First-principles data

The recoil ejection of SiF(OH) from the surface of α-cristobalite SiO<sub>2</sub>(101) pre-covered with 4.9 F/nm² and then loaded with 0.6 HF/nm² (kick along the outward normal to the group SiF(OH) as a whole, which has 2 Si-O bonds to the surface and whose Si lies 1.47 Å below the highest atom, 1.63 nm² cell at 0 K) was studied in DFT-r2SCAN, where its mean Bader charge ⟨q_O⟩ of its bonding partners before the recoil equals -1.62 e.